Computed values

BaNi<sub>2</sub>PtO<sub>6</sub> (P312, No. 149)
functional: r²SCAN
magnetic moment per atom: 0.00 μB per atom